Simulation summary

Compound & System & Theory & Remark & Result \\
\hline
Al$_2$O$_3$(0001) (α phase, clean surface) & surface Al atom (bonded to 3 O, and to 2 Cl of the adsorbate; 0.5 Å above the adsorbate-free surface's top heavy atom) beside reacted Si2Cl6 (split into Cl5Si2 (on Al and O) and Cl (on Al)), coverage 0.73 per nm² & r2SCAN ΔSCF on r2SCAN+rVV10 geometries & its lab check passed, but had no case like this; its calibration, in a metal, may not carry over; other products may be lower & Al 2p3/2 XPS binding energy referred to the vacuum level of the surface before adsorption and calibrated to a single measured peak 79.30 eV \\
Al impurity at the hcp Ru (10-11)[1-210] symmetric tilt GB & substituting for Ru, 7.6 solute atoms per nm² & PBEsol + Landauer transport & the same calculation in r2SCAN missed its lab check on pure metals' clean boundaries; may not be converged & segregation-induced change in GB specific resistance 0.26 fΩ m²; resistance-area product 0.543 fΩ m²; R̄ 46.8 %; G/A (Landauer) 0.8612 ×10¹⁵ S/m² \\
the (311) twin boundary in rutile TiO2 & - & HSE06 & not checked against measurements; may depend on the cell's size & γ$_{GB}$ 0.447 J/m^2 \\
bare Mo(110) & reaction [C6H5N]H* + SiH3(NiPr2) → [C6H5N]SiH3* + HNiPr2 (SiH3(NiPr2) = (diisopropylamino)silane) at a full inhibitor layer of aniline (bound by aniline → C6H6N* + ½ H2; 2.6 per nm²), 1.54 nm² cell, gas at 10 Pa & transition-state theory on optB88-vdW//r2SCAN+rVV10 & not checked against measurements; an unconfirmed saddle; with estimated vibrations & base-10 logarithm of the per-site net rate in s⁻¹ at 150 °C, assuming no competing reactions -14.9; base-10 logarithm of the per-site net rate in s⁻¹ at 250 °C, assuming no competing reactions -12.4; base-10 logarithm of the per-site net rate in s⁻¹ at 350 °C, assuming no competing reactions -10.7 \\
amorphous indium gallium oxide (2:1 In:Ga) with one O replaced by N & mean over sites & DD-PBE0 & a learned potential made the glass; not checked against measurements, and a related check on crystals missed & E$_{CBM}$ - E(-/+) 0.87 eV; E(-/+) - E$_{VBM}$ 2.36 eV \\
the aqueous equilibrium [Ag(H2O)5]⁺ + C2H4NO2⁻ ⇌ [Ag(C2H4NO2)(H2O)3] + 2 H2O & ligand, in any protonation state: glycinate & LC-ωPBE-D3(BJ)/SMD//B3LYP-D4 with no outer waters & the same calculation in ωB97M-V/SMD missed its lab check; the method's mean absolute error on like measurements is 8.8 log units; a structure keeps a stray imaginary mode & base-10 logarithm of the binding constant K at 25 °C 8.3 \\
OH-terminated amorphous InGaZnO$_4$ (6.9 OH nm⁻²) & reaction Ru(EtCp)2 → Ru(EtCp)* + EtCp* (Ru(EtCp)2 = bis(ethylcyclopentadienyl)ruthenium), 1.16 nm² cell & r2SCAN+rVV10 & crowded by its periodic images; one patch of a glass that a learned potential made; the saddle covers only part of the step; the slab has a lower form & d$_{TS}$(Ru–O) of the bond formed in the reaction 2.18 angstrom; d$_{TS}$(C–Zn) of the bond formed in the reaction 2.63 angstrom; Ru-C interatomic distance at the TS geometry (min. of 5 bonds broken in the reaction) 2.33 angstrom; longest of the 5 scissile Ru–C bond lengths in the TS geometry 3.70 angstrom; TS imaginary frequency (lower bound) 62 1/cm \\
beta-silicon nitride & vacancy on the nitrogen sublattice, charge +2, spin 1/2, on the N site with 3 Si at a mean 1.73 Å, about Cs symmetry, nucleus: Si with 4 N at 1.72 to 1.76 Å, 2.96 Å from the atom with the most spin, mean of 4 alike & HSE06 & this charge is never the stable one; the isotropic part lacks core polarization & ²⁹Si Fermi contact term -5.39 MHz; anisotropic ²⁹Si hyperfine constant b (A∥ = a + 2b) -0.36 MHz \\